First-principles data

[LDA] CaCu2Si in R-3m, (11-20) surface, 4.1 Å film (remark: doubtful: it includes the strain energy of another functional's geometry): surface energy = 1.30 J/m²
[r²SCAN] (100)-oriented Ba3CaSr2 surface in Cmmm, no. 65, d_slab = 16.6 Å: surface energy = 0.36 J/m²
[LDA] (001)-oriented Ca8Mg2Rh surface in C2/m, no. 12, d_slab = 6.7 Å (remark: doubtful: it includes the strain energy of another functional's geometry): surface energy = 0.66 J/m²
[WC] (11-20)-oriented GaGeInTe3 surface in P3m1, no. 156, d_slab = 8.4 Å (remark: doubtful: it includes the strain energy of another functional's geometry): surface energy = 0.31 J/m²
[HSE06] (101)-oriented Co4PdSc5 surface in P4/mmm, no. 123, d_slab = 9.1 Å (remark: doubtful: it includes the strain energy of another functional's geometry): surface energy = 2.15 J/m²
[vdW-DF-cx] (111)-oriented Cu3Au-type Pd3Pu surface, d_slab = 9.3 Å (remark: doubtful: it includes the strain energy of another functional's geometry): surface energy = 1.77 J/m²
[BEEF-vdW] (100)-oriented CrB-type tantalum monoboride surface, d_slab = 4.9 Å (remark: doubtful: it includes the strain energy of another functional's geometry): surface energy = 4.26 J/m²
[SG4] (001)-oriented Ag4Pt7 surface in C2/m, no. 12, d_slab = 13.4 Å (remark: doubtful: it includes the strain energy of another functional's geometry): surface energy = 1.87 J/m²
[r2SCAN+D4] 9R Li in R-3m, (0001) surface, 7.4 Å film (remark: doubtful: it includes the strain energy of another functional's geometry): surface energy = 0.55 J/m²
[HISS] (001)-oriented AgInSn3 surface in C2/m, no. 12, d_slab = 17.4 Å (remark: doubtful: it includes the strain energy of another functional's geometry): surface energy = 0.54 J/m²
[PET-MAD-S 1.6 (machine-learned potential)] Ra2AuO3 in Immm, (100) surface, 7.7 Å film: surface energy = 0.78 J/m²
[revTPSS] (100)-oriented Ag2Se3Si surface in Cmc21, no. 36, d_slab = 18.0 Å (remark: doubtful: it includes the strain energy of another functional's geometry): surface energy = 0.03 J/m²
[LDA] (11-20)-oriented CoNiPd2 surface in R3m, no. 160, d_slab = 5.3 Å (remark: doubtful: it includes the strain energy of another functional's geometry): surface energy = 2.52 J/m²
[MACE-MPA-0 (machine-learned potential)] (001)-oriented Fe2Ni6Pd surface in C2/m, no. 12, d_slab = 21.4 Å: surface energy = 2.64 J/m²
[r2SCAN+rVV10] (100)-oriented famatinite-type Ga3InN4 surface, d_slab = 6.9 Å (remark: doubtful: it includes the strain energy of another functional's geometry): surface energy = 2.83 J/m²
[r²SCAN] (100)-oriented FeS2Tl surface in C2/m, no. 12, d_slab = 15.1 Å (remark: not the ground state; doubtful): surface energy = 0.24 J/m²
[r²SCAN] indium tantalate (InTaO4) in Cmmm, no. 65, (100) slab, d_slab = 10.1 Å: surface energy = 2.53 J/m²
[HSE06] (0001)-oriented hexagonal H3LaO3 surface in P63/m, no. 176, d_slab = 5.7 Å: surface energy = 0.61 J/m²
[r²SCAN] (11-20)-oriented Mg6Pd2Zn surface in P-3m1, no. 164, d_slab = 4.6 Å: surface energy = 0.83 J/m²
[PBEsol] (10-10)-oriented Bi2PTi6 surface in P-62m, no. 189, d_slab = 12.5 Å: surface energy = 1.23 J/m²
[r2SCAN+D3(BJ)-ATM] (110)-oriented BeCdSe2 surface in Pmc21, no. 26, d_slab = 13.5 Å: surface energy = 0.43 J/m²
[r2SCAN+SOC] (11-20)-oriented AgAu2CaZn2 surface in P-3m1, no. 164, d_slab = 8.9 Å (remark: doubtful: it includes the strain energy of another functional's geometry): surface energy = 1.03 J/m²
[HSE06] Sr4Mg3Zn2 in C2/m, (110) surface, 4.3 Å film (remark: doubtful: it includes the strain energy of another functional's geometry): surface energy = 0.57 J/m²
[PET-OMat-S (machine-learned potential)] (0001)-oriented Co7Ni2 surface in P-31m, no. 162, d_slab = 12.0 Å: surface energy = 2.18 J/m²